The (001) surface of LaCrS3 [Pnma] (19.4 Å film) was studied in HISS, where its maximum local spin moment equals 3.042 μ_B.

Within r2SCAN+SOC, the (001) surface of SrPo [Fm-3m] (13.5 Å film) is found to have a surface energy of 0.30 J/m².

monoclinic Ca$_{2}$PdNiAs$_{4}$ [Pm] was studied in DFT (LDA), where its calculated band gap equals 0.00 eV.

Within DFT (LDA), PtNi5GeSi5 [Pm] is found to have a mean density of states in a window of roughly ±0.4 eV centred on E$_{F}$ of 0.287 states/eV per atom.

a (010)-oriented orthorhombic Ba$_{2}$SeTe surface [Pmmn] (10.2 Å thick film) was studied in DFT-r2SCAN, where its CBM depth below vacuum equals 2.26 eV.

a (100)-oriented tetragonal Cs$_{2}$MgCl$_{4}$ surface [I4/mmm] (5.1 Å thick film) was studied in DFT-r2SCAN, where its CBM depth below vacuum equals 0.91 eV.

Within DFT-r2SCAN, a neutral Hg interstitial in Fr2HgF6 [Fm-3m] (36-atom cell, from the pure elements) is found to have a defect formation enthalpy ΔH$_{f}$ of -5.80 eV.

Within DFT-HSE06, ruthenium-site bismuth in B2 RuAl (substitution level 1/16) is found to have a mean density of states in a window of roughly ±0.4 eV centred on E$_{F}$ of 0.381 states/eV per atom.

Within DFT-r2SCAN, a neutral interstitial oxygen atom in cubic AgF$_{3}$ [Im-3] (fluorine-rich, 32 atoms/cell) is found to have a defect formation enthalpy ΔH$_{f}$ of 1.55 eV.

Within SG4, a (001)-oriented orthorhombic La$_{2}$Au surface [Pnma] (4.7 Å thick film) is found to have a WF of 2.44 eV.

Within DFT (LDA), a neutral vacant zinc site (site 4 of 4) in monoclinic Mg$_{2}$Zn$_{4}$S$_{3}$Se$_{3}$ [Cm] (vs. pure elements, 24 atoms/cell) (remark: doubtful: it includes the strain energy of another functional's geometry) is found to have a defect formation enthalpy ΔH$_{f}$ of 3.70 eV.

Within rVV10, a sheet of AgBrCl [Cm] (3 layers) is found to have a cleavage energy E$_{cl}$ of 0.37 J/m².

Within r2SCAN+D3(BJ), Ge4Te3SSe4 [P1] (remark: doubtful: it includes the strain energy of another functional's geometry) is found to have a ΔE$_{mix}$ vs. P21/c GeSSe and P21/c GeTeSe of 5.651 meV per atom.

Oxygen-site arsenic (next to 4 Ca) in pyrochlore Ca$_{2}$Ta$_{2}$O$_{7}$ (substitution level 1/28) was studied in DFT-PBEsol, where its net μ$_{spin}$ per cell equals 1 μ_B and its maximum local spin moment equals 0.355 μ_B.

Within DFT-PBEsol, orthorhombic Mg$_{2}$HgZn$_{2}$Te$_{5}$ [Imm2] is found to have a lowest optical-branch frequency at the BZ center (negative for an imaginary mode) of 27.17 cm⁻¹.

Within HISS, a (100)-oriented orthorhombic Y$_{2}$Co$_{2}$Zn surface [Immm] (4.0 Å thick film) (remark: doubtful: it includes the strain energy of another functional's geometry) is found to have a surface energy of 1.27 J/m².

Within DFT-PBEsol, a (010)-oriented film of Mg$_{2}$CuNiGe$_{2}$ (~12 Å thick ({001} of the parent tetragonal lattice), outermost Mg replaced by In) is found to have an average distance from each atom to its closest neighbor of 2.546 Å, a z$_{max}$ − z$_{min}$ of the atomic positions of 11.17 Å and a shortest interatomic distance between a substituted site and the remainder of the film of 2.928 Å.

Within SevenNet-l3i5 (machine-learned potential), the (11-20) surface of PdAuSnSb [P3m1] (4.2 Å film) is found to have a surface energy of 0.46 J/m².

Vanadium-site molybdenum (site 2 of 2) in tetragonal YInV$_{2}$O$_{8}$ [I-4m2] (substitution level 1/8) was studied in DFT-r2SCAN, where its substitution energy equals 2.65 eV.

Within SevenNet-l3i5 (machine-learned potential), monoclinic Hg$_{3}$S$_{2}$Se [Cc] is found to have a compression modulus of 47 GPa.

a (110)-oriented tetragonal NbWMo$_{3}$ surface [I4mm] (6.7 Å thick film) was studied in DFT-PBEsol, where its surface energy equals 3.21 J/m².

A neutral Ti vacancy (site 2 of 4) in HfTi4Se5Te5 [P3m1] (45-atom cell, from the pure elements) was studied in rev-vdW-DF2, where its defect formation enthalpy ΔH$_{f}$ equals 5.71 eV.

monoclinic PtTeSe$_{4}$ [C2/m] was studied in OFR2 (remark: doubtful: it includes the strain energy of another functional's geometry), where its heat of formation equals -0.13 eV per atom.

Within r2SCAN+SOC, tetragonal Co$_{2}$Pt$_{3}$ [I4/mmm] is found to have a magnetization M of 1.03 μB per atom.